Calculated properties

Task: estimate the harmonic transition-state theory on optB88-vdW//rev-vdW-DF2 result for the dissociation of adsorbed SiH2Br into adsorbed SiHBr and H on Mo(110) (remark: the same calculation in rev-vdW-DF2 missed its lab check on barriers).
Answer: log10 of the forward rate constant in s⁻¹ at 200 °C 12.5, log10 of the forward rate constant in s⁻¹ at 300 °C 12.6, log10 of the forward rate constant in s⁻¹ at 400 °C 12.8 and log10 of the site-normalized backward rate constant in s⁻¹ at unit coverages, 300 °C 8.2

Q: What does harmonic transition-state theory on RPBE//rev-vdW-DF2 give for the reaction SiFI* → SiI* + F* on Si-terminated ZrSi2(021) (axes c < a < b)?
A: The log10 of the forward rate constant in s⁻¹ at 200 °C is 6.4, the log10 of the forward rate constant in s⁻¹ at 300 °C is 7.5, the log10 of the forward rate constant in s⁻¹ at 400 °C is 8.2 and the log10 of the site-normalized backward rate constant in s⁻¹ at unit coverages, 300 °C is 4.3.

Q: What does harmonic transition-state theory on optB88-vdW//rev-vdW-DF2 give for SiBrCH3* → SiCH3* + Br* on the Si-terminated C54-TiSi2(111) surface (remark: the same calculation in rev-vdW-DF2 missed its lab check on barriers)?
A: The log10 of the forward rate constant in s⁻¹ at 200 °C is 9.0, the log10 of the forward rate constant in s⁻¹ at 300 °C is 9.7, the log10 of the forward rate constant in s⁻¹ at 400 °C is 10.2 and the log10 of the site-normalized backward rate constant in s⁻¹ at unit coverages, 300 °C is 10.0.

Q: What does harmonic transition-state theory on RPBE//rev-vdW-DF2 give for the Langmuir–Hinshelwood step Ti(C2H5)I3* + H* → TiI3* + C2H6* on the Al-terminated (110) face of γ-TiAl (remark: a much lower path may exist)?
A: The log10 of the forward rate coefficient in s⁻¹ per surface site at 200 °C, for unit coverages of the reactants is -0.2, the log10 of the forward rate coefficient in s⁻¹ per surface site at 300 °C, for unit coverages of the reactants is 2.2, the log10 of the forward rate coefficient in s⁻¹ per surface site at 400 °C, for unit coverages of the reactants is 3.8 and the log10 of the site-normalized backward rate constant in s⁻¹ at unit coverages, 300 °C is -5.0.

Q: What does harmonic transition-state theory on optB88-vdW//rev-vdW-DF2 give for the reaction CH2CNHC* → CH2CNC* + H* on Co(0001) (remark: the same calculation in rev-vdW-DF2 missed its lab check on barriers)?
A: The log10 of the forward rate constant in s⁻¹ at 200 °C is 2.2, the log10 of the forward rate constant in s⁻¹ at 300 °C is 4.2, the log10 of the forward rate constant in s⁻¹ at 400 °C is 5.5 and the log10 of the site-normalized backward rate constant in s⁻¹ at unit coverages, 300 °C is 2.9.

Task: estimate the harmonic transition-state theory on rev-vdW-DF2 result for TiF4* + AlCl3* -> AlCl3F* + TiF3* on Al-terminated Al3Ti (110) (remark: this method missed its lab check on barriers).
Answer: log10 of the forward rate coefficient in s⁻¹ per surface site at 200 °C, for unit coverages of the reactants 2.7, log10 of the forward rate coefficient in s⁻¹ per surface site at 300 °C, for unit coverages of the reactants 4.5, log10 of the forward rate coefficient in s⁻¹ per surface site at 400 °C, for unit coverages of the reactants 5.7 and log10 of the site-normalized backward rate constant in s⁻¹ at unit coverages, 300 °C 12.0

Task: estimate the harmonic transition-state theory on optB88-vdW//rev-vdW-DF2 result for the reaction BOCH(CH2N(CH3)2)(CH3)* → dmap* + B* on Cu(111) (dmap: 1-dimethylamino-2-propoxide) (remark: the same calculation in rev-vdW-DF2 missed its lab check on barriers).
Answer: log10 of the forward rate constant in s⁻¹ at 200 °C -16.5, log10 of the forward rate constant in s⁻¹ at 300 °C -11.4, log10 of the forward rate constant in s⁻¹ at 400 °C -7.8 and log10 of the site-normalized backward rate constant in s⁻¹ at unit coverages, 300 °C 6.8

Task: estimate the harmonic transition-state theory on r²SCAN+rVV10//rev-vdW-DF2 result for the reaction SiH2OH* → SiHOH* + H* on Ru(0001) (remark: the same calculation in rev-vdW-DF2 missed its lab check on barriers; a bond is so stretched that an adsorbate may be little more than its pieces).
Answer: log10 of the forward rate constant in s⁻¹ at 200 °C 13.0, log10 of the forward rate constant in s⁻¹ at 300 °C 13.0, log10 of the forward rate constant in s⁻¹ at 400 °C 13.0 and log10 of the site-normalized backward rate constant in s⁻¹ at unit coverages, 300 °C 10.0

Q: What does harmonic transition-state theory on RPBE//rev-vdW-DF2 give for the dissociation of adsorbed IrH(PF3)3 into adsorbed Ir(PF3)3 and H on Ir(111)?
A: The log10 of the forward rate constant in s⁻¹ at 200 °C is 13.0, the log10 of the forward rate constant in s⁻¹ at 300 °C is 13.1, the log10 of the forward rate constant in s⁻¹ at 400 °C is 13.1 and the log10 of the site-normalized backward rate constant in s⁻¹ at unit coverages, 300 °C is 9.4.

Task: estimate the harmonic transition-state theory on rev-vdW-DF2 result for the H-loss step CH3CHNCH3* → CH3CNCH3* + H* on the ScSi(010) slab (Sc/Si-terminated, bulk cell edges c < a < b) (remark: this method missed its lab check on barriers; the program warned about an electronic state).
Answer: log10 of the forward rate constant in s⁻¹ at 200 °C 7.5, log10 of the forward rate constant in s⁻¹ at 300 °C 8.5, log10 of the forward rate constant in s⁻¹ at 400 °C 9.3, log10 of the site-normalized backward rate constant in s⁻¹ at unit coverages, 300 °C 6.9 and log10 of the reactive sticking coefficient at 300 °C 0.0

Task: estimate the harmonic transition-state theory on rev-vdW-DF2 result for decomposition of surface-bound SiF2I2 to SiF2I* and I* on Ru/Si-terminated CsCl-type RuSi (110) (remark: this method missed its lab check on barriers; an adsorbed state has a lower form, perhaps behind a barrier; it probably has a faster way to split).
Answer: log10 of the forward rate constant in s⁻¹ at 200 °C 11.5, log10 of the forward rate constant in s⁻¹ at 300 °C 11.9 and log10 of the forward rate constant in s⁻¹ at 400 °C 12.1

Task: estimate the harmonic transition-state theory on r²SCAN+rVV10//rev-vdW-DF2 result for the reaction AlH2(EtCp)* → AlH(EtCp)* + H* on Al/Co-terminated CoAl(110) (remark: the same calculation in rev-vdW-DF2 missed its lab check on barriers; the slab's lower magnetic state isn't used).
Answer: log10 of the forward rate constant in s⁻¹ at 200 °C 12.8, log10 of the forward rate constant in s⁻¹ at 300 °C 12.8, log10 of the forward rate constant in s⁻¹ at 400 °C 12.9, log10 of the site-normalized backward rate constant in s⁻¹ at unit coverages, 300 °C 12.4 and log10 of the reactive sticking coefficient at 300 °C 0.0

Q: What does harmonic transition-state theory on rev-vdW-DF2 give for the reaction NH2* + O* → NH* + OH* on the Rh(211) surface (remark: this method missed its lab check on barriers)?
A: The log10 of the forward rate coefficient in s⁻¹ per surface site at 200 °C, for unit coverages of the reactants is 2.1, the log10 of the forward rate coefficient in s⁻¹ per surface site at 300 °C, for unit coverages of the reactants is 3.8, the log10 of the forward rate coefficient in s⁻¹ per surface site at 400 °C, for unit coverages of the reactants is 5.1 and the log10 of the site-normalized backward rate constant in s⁻¹ at unit coverages, 300 °C is 4.5.

Q: What does harmonic transition-state theory on r²SCAN+rVV10//rev-vdW-DF2 give for *SiClOCH3 → *CH3O + *SiCl on the Si-terminated (10-12) facet of TaSi2 (remark: the same calculation in rev-vdW-DF2 missed its lab check on barriers)?
A: The log10 of the forward rate constant in s⁻¹ at 200 °C is 12.2, the log10 of the forward rate constant in s⁻¹ at 300 °C is 12.3, the log10 of the forward rate constant in s⁻¹ at 400 °C is 12.4 and the log10 of the site-normalized backward rate constant in s⁻¹ at unit coverages, 300 °C is 7.2.

Task: estimate the harmonic transition-state theory on RPBE//rev-vdW-DF2 result for the reaction Al(CH3)F2* → Al(CH3)F* + F* on Al/Ni-terminated NiAl(110).
Answer: log10 of the forward rate constant in s⁻¹ at 200 °C 6.3, log10 of the forward rate constant in s⁻¹ at 300 °C 7.5, log10 of the forward rate constant in s⁻¹ at 400 °C 8.4, log10 of the site-normalized backward rate constant in s⁻¹ at unit coverages, 300 °C 11.8 and log10 of the reactive sticking coefficient at 300 °C -1.8

Q: What does harmonic transition-state theory on optB88-vdW//rev-vdW-DF2 give for MoCl2* decomposition to MoCl* + Cl* over Mo/N-terminated β-Mo2N(001) (remark: the same calculation in rev-vdW-DF2 missed its lab check on barriers)?
A: The log10 of the forward rate constant in s⁻¹ at 200 °C is 6.0, the log10 of the forward rate constant in s⁻¹ at 300 °C is 7.2, the log10 of the forward rate constant in s⁻¹ at 400 °C is 8.1 and the log10 of the site-normalized backward rate constant in s⁻¹ at unit coverages, 300 °C is 9.1.

Task: estimate the harmonic transition-state theory on rev-vdW-DF2 result for CH2CCHC(CH2)O* dissociation to CH2CCHCCH2* and O* on NiSi(010) with mixed Ni/Si termination (indexed with b < a < c) (remark: this method missed its lab check on barriers).
Answer: log10 of the forward rate constant in s⁻¹ at 200 °C 3.0, log10 of the forward rate constant in s⁻¹ at 300 °C 4.8, log10 of the forward rate constant in s⁻¹ at 400 °C 6.0 and log10 of the site-normalized backward rate constant in s⁻¹ at unit coverages, 300 °C -3.6

Q: What does harmonic transition-state theory on rev-vdW-DF2 give for the reaction MoF* + H* → Mo* + HF* on Si-terminated hexagonal MoSi2(10-11) (remark: this method missed its lab check on barriers; the saddle is only one stage's, and another may be higher; DFT didn't follow the whole path)?
A: The log10 of the forward rate coefficient in s⁻¹ per surface site at 200 °C, for unit coverages of the reactants is -8.7, the log10 of the forward rate coefficient in s⁻¹ per surface site at 300 °C, for unit coverages of the reactants is -4.6, the log10 of the forward rate coefficient in s⁻¹ per surface site at 400 °C, for unit coverages of the reactants is -1.8 and the log10 of the site-normalized backward rate constant in s⁻¹ at unit coverages, 300 °C is 12.1.

Task: estimate the harmonic transition-state theory on r²SCAN+rVV10//rev-vdW-DF2 result for the dissociation of adsorbed CH3CHCHC into adsorbed CH2CHCHC and H on the Al/Sc-terminated Al3Sc(111) surface (remark: the same calculation in rev-vdW-DF2 missed its lab check on barriers).
Answer: log10 of the forward rate constant in s⁻¹ at 200 °C 5.0, log10 of the forward rate constant in s⁻¹ at 300 °C 6.2, log10 of the forward rate constant in s⁻¹ at 400 °C 7.2 and log10 of the site-normalized backward rate constant in s⁻¹ at unit coverages, 300 °C 4.4

Q: What does harmonic transition-state theory on RPBE//rev-vdW-DF2 give for NH3* + F* → NH2* + HF* on Si-terminated NiSi2(111) (remark: no saddle was found on the path)?
A: The log10 of the forward rate coefficient in s⁻¹ per surface site at 200 °C, for unit coverages of the reactants is 2.8, the log10 of the forward rate coefficient in s⁻¹ per surface site at 300 °C, for unit coverages of the reactants is 5.0 and the log10 of the forward rate coefficient in s⁻¹ per surface site at 400 °C, for unit coverages of the reactants is 6.2.

Task: estimate the harmonic transition-state theory on RPBE//rev-vdW-DF2 result for the elementary step *AlH2(N(CH3)2) → *AlH2 + *N(CH3)2 on the Al termination of Al3Ta(110).
Answer: log10 of the forward rate constant in s⁻¹ at 200 °C 3.7, log10 of the forward rate constant in s⁻¹ at 300 °C 5.4, log10 of the forward rate constant in s⁻¹ at 400 °C 6.6, log10 of the site-normalized backward rate constant in s⁻¹ at unit coverages, 300 °C 8.9 and log10 of the reactive sticking coefficient at 300 °C -0.2

Q: What does harmonic transition-state theory on RPBE//rev-vdW-DF2 give for the reaction Ti(CH3CH(CH3)O)3(NH3)* → Ti(CH3CH(CH3)O)3* + NH3* on N/Ti-terminated TiN(100) (remark: the saddle is mainly another motion than the bond's breaking)?
A: The log10 of the forward rate constant in s⁻¹ at 200 °C is 11.0, the log10 of the forward rate constant in s⁻¹ at 300 °C is 11.3, the log10 of the forward rate constant in s⁻¹ at 400 °C is 11.6 and the log10 of the site-normalized backward rate constant in s⁻¹ at unit coverages, 300 °C is 4.3.

Q: What does harmonic transition-state theory on rev-vdW-DF2 give for the Al(CH3)ClF* fragmentation step giving AlClF* + CH3* on an IrAl(110) slab with an Al/Ir mixed termination (remark: this method missed its lab check on barriers; an earlier saddle may be higher)?
A: The log10 of the forward rate constant in s⁻¹ at 200 °C is 9.1, the log10 of the forward rate constant in s⁻¹ at 300 °C is 9.8, the log10 of the forward rate constant in s⁻¹ at 400 °C is 10.2, the log10 of the site-normalized backward rate constant in s⁻¹ at unit coverages, 300 °C is 8.1 and the log10 of the reactive sticking coefficient at 300 °C is 0.0.

Q: What does harmonic transition-state theory on optB88-vdW//rev-vdW-DF2 give for the surface reaction SiCl3F* → SiCl3* + F* on the Si-terminated PtSi(011) surface (axes b < a < c) (remark: the same calculation in rev-vdW-DF2 missed its lab check on barriers)?
A: The log10 of the forward rate constant in s⁻¹ at 200 °C is 2.2, the log10 of the forward rate constant in s⁻¹ at 300 °C is 4.0, the log10 of the forward rate constant in s⁻¹ at 400 °C is 5.2, the log10 of the site-normalized backward rate constant in s⁻¹ at unit coverages, 300 °C is -6.6 and the log10 of the reactive sticking coefficient at 300 °C is -8.2.

Q: What does harmonic transition-state theory on r²SCAN+rVV10//rev-vdW-DF2 give for cyclo[CH(SiCl2)CHCHCHCH](ad) → Cp(ad) + SiCl2(ad) on Ni2Si(100) (δ phase, Ni-terminated, b < a < c) (remark: the same calculation in rev-vdW-DF2 missed its lab check on barriers)?
A: The log10 of the forward rate constant in s⁻¹ at 200 °C is -0.6, the log10 of the forward rate constant in s⁻¹ at 300 °C is 2.1, the log10 of the forward rate constant in s⁻¹ at 400 °C is 3.9 and the log10 of the site-normalized backward rate constant in s⁻¹ at unit coverages, 300 °C is 2.5.

Q: What does harmonic transition-state theory on rev-vdW-DF2 give for the reaction SiH2N(CH3)2* → SiHN(CH3)2* + H* on Si-terminated CoSi2(111) (remark: this method missed its lab check on barriers)?
A: The log10 of the forward rate constant in s⁻¹ at 200 °C is 7.4, the log10 of the forward rate constant in s⁻¹ at 300 °C is 8.4, the log10 of the forward rate constant in s⁻¹ at 400 °C is 9.1 and the log10 of the site-normalized backward rate constant in s⁻¹ at unit coverages, 300 °C is 8.3.

Q: What does harmonic transition-state theory on RPBE//rev-vdW-DF2 give for the reaction SiFI3* → SiI3* + F* on Si-terminated Mo3Si(110)?
A: The log10 of the forward rate constant in s⁻¹ at 200 °C is -2.3, the log10 of the forward rate constant in s⁻¹ at 300 °C is 0.4, the log10 of the forward rate constant in s⁻¹ at 400 °C is 2.4, the log10 of the site-normalized backward rate constant in s⁻¹ at unit coverages, 300 °C is -2.6 and the log10 of the reactive sticking coefficient at 300 °C is -10.6.

Task: estimate the harmonic transition-state theory on optB88-vdW//rev-vdW-DF2 result for the reaction Ru(dmbd)(CO)3* → Ru(CO)3* + dmbd* on Al-terminated RuAl(100) (dmbd: 2,3-dimethylbutadiene) (remark: the same calculation in rev-vdW-DF2 missed its lab check on barriers; DFT didn't follow the whole path).
Answer: log10 of the forward rate constant in s⁻¹ at 200 °C 9.4, log10 of the forward rate constant in s⁻¹ at 300 °C 10.1, log10 of the forward rate constant in s⁻¹ at 400 °C 10.6, log10 of the site-normalized backward rate constant in s⁻¹ at unit coverages, 300 °C -15.4 and log10 of the reactive sticking coefficient at 300 °C 0.0